* Ta2Se9 (P-1): r2SCAN+D3(BJ) lattice constant a 8.209 Å, lattice constant b 8.326 Å, lattice constant c 8.438 Å
* CdHgSTe (P3m1), neutral Cd on the Te site (site 3 of 3), 36-site supercell: PBEsol+D3(BJ) net spin moment of the cell 0.000 μB, largest spin moment on one atom 0.000 μB
* KNaPdSe2 (Cmc21), (110) surface, 14.3 Å thick film: DFT-HSE06 electron affinity 3.64 eV
* SrCa3Ag8Al8 (I4mm): DFT-r2SCAN formation energy -0.25 eV/atom
* SrPtCuAs2 (P4/nmm), (100) surface, 4.3 Å thick film: DFT-r2SCAN (remark: doubtful) density of states within about 0.2 eV of the Fermi level 0.350 states/eV per atom
* V4AgTe8 (F-43m): DFT-r2SCAN volume 26.6 Å³/atom
* MgPt2Zn2Ga2 (R-3m): SevenNet-0 (machine-learned potential) formation energy -0.55 eV/atom
* diindium trisulfide (I41/amd): AM05 theoretical widest gap near the Fermi level 0.924 eV, theoretical gap between filled and empty levels 0.924 eV; vs measured: band gap 2.0 eV (β, direct)
* RbSn2Cl5 (I4/mcm), Ga on the Sn site, 25% Ga-doped: LDA+SOC net spin moment of the cell 0.999 μB, largest spin moment on one atom 0.358 μB, largest orbital moment on one atom, in size 0.001 μB
* Pd6NiCu (P4/mmm), Fe on the Ni site, 1 out of 4: DFT-r2SCAN substitution energy -0.83 eV
* Ba2GeO4 (I4/mmm), (001) surface, 6.5 Å film: DFT-HSE06 surface energy 0.30 J/m2
* PtCu6Zn (P4/mmm), neutral Pt on the Cu site (site 1 of 2), 32-atom simulation cell, with respect to the elemental phases: DFT (LDA) (remark: doubtful: it includes the strain energy of another functional's geometry) formation energy -0.54 eV
* Sc3PTe (P21/m): DFT-r2SCAN density of states within about 0.4 eV of the Fermi level 0.746 states/eV per atom
* Co4Ni3 (Immm), (110) surface, 6.0 Å film: DFT-PBEsol density of states within about 0.2 eV of the Fermi level 1.123 states/eV per atom, spin polarisation near the Fermi level -73.02 %, largest spin moment on one atom 1.784 μB
* NbWCo4 (F-43m): DFT-PBEsol density of states within about 0.4 eV of the Fermi level 1.577 states/eV per atom, spin polarisation near the Fermi level -5.26 %, largest spin moment on one atom 0.218 μB
* Hf5Rh4Zn (P4/mmm): DFT-r2SCAN density of states within about 0.2 eV of the Fermi level 0.661 states/eV per atom
* platinum ditelluride (P63mc), sheet, 2L: rev-vdW-DF2 density of states within about 0.2 eV of the Fermi level 0.326 states/eV per atom
* LaZn3Si (I4mm), (100) surface, 8.3 Å thick film: BEEF-vdW work function 3.86 eV
* Ta4W5 (I4/mmm), (101) surface, 12.1 Å film: DFT-PBEsol density of states within about 0.2 eV of the Fermi level 0.802 states/eV per atom
* NbS2Br2, Te substituting for Br in a sheet, 1 in 12: DFT-PBEsol ionization energy 5.36 eV
* TiMo4S8Se2 (Cm): DFT (LDA) density of states within about 0.4 eV of the Fermi level 0.304 states/eV per atom
* Hf4RhAu (P4/mmm), neutral Rh vacancy, 24-atom cell: rev-vdW-DF2 density of states within about 0.4 eV of the Fermi level 0.633 states/eV per atom
* BaIrIn2 (R3m): PET-MAD-S 1.6 (machine-learned potential) elastic constant C44 21.58 GPa, Poisson's ratio (Hill average) 0.322, longitudinal speed of sound in a polycrystal 3.155 km/s, transverse speed of sound in a polycrystal 1.618 km/s, elastic Debye temperature 177.0 K
* BaIrAs2, (001) film, ca. 11 Å thick, in the ordered crystal's own setting, outermost Ir sites occupied by Co: DFT-HSE06 theoretical band gap 0.00 eV
* Ta3WSe8, sheet: DFT-r2SCAN lattice constant a 3.432 Å, lattice constant b 11.90 Å, height between the outermost atoms 3.377 Å
* Ti5WGe2Si2 (Cmmm), (100) surface, 5.3 Å thick film: r2SCAN+SOC work function 3.88 eV
* Ta3Mo4 (R-3m): N12 density of states within about 0.2 eV of the Fermi level 0.489 states/eV per atom
* Y4Ir2Pd (R-3m), (0001) surface, 15.6 Å thick film: vdW-DF-C09 (remark: doubtful: it includes the strain energy of another functional's geometry) surface energy 1.29 J/m2
* C11b Cr2Al, Rh on the Cr site, 1 out of 18: DFT-PBEsol density of states within about 0.4 eV of the Fermi level 0.720 states/eV per atom
* AgPd2AuO4 (P2/m): BLYP theoretical gap between filled and empty levels 0.000 eV
* CsAuTe2Se (C2/c), (100) surface, 9.7 Å thick film: DFT-HSE06 theoretical band gap 0.96 eV
* BaSrAu3 (Amm2): DFT-PBEsol density of states within about 0.4 eV of the Fermi level 0.447 states/eV per atom, energy of mixing from Ba2Au3 and Sr2Au3 in the Cmcm structure 5.992 meV/atom